{"compound": "PHF2", "space_group": "P212121", "system": "at 1.5 GPa", "method": "rev-vdW-DF2", "calculated electronic band gap [eV]": 3.01}